Calculated properties

| Compound | System | Method | Remark | Initial-state oxygen 1s core-electron binding energy minus its mean value in the film without defects [eV] | Initial-state O 1s core-level shift (CLS) from the same atom's binding energy in the pristine structure [eV] |
|---|---|---|---|---|---|
| InGaZnO4 (amorphous, quench rate = 270 K/ps) | O atom (bonded to 1 In and 2 Ga; to 1 In and 3 Ga without the defect; 2.96 Å from the defect) at interstitial H (charge +1; as a hydroxyl; nearest metals Ga at 2.5 Å, Ga at 2.6 Å, Ga at 2.7 Å, In at 2.8 Å and Zn at 2.8 Å) | DFT (r2SCAN) | not checked against measurements; a learned potential made the glass; without the cell's charged background, about 0.2 eV higher per unit of positive charge; with the core hole its sign may differ | 0.04 | 0.07 |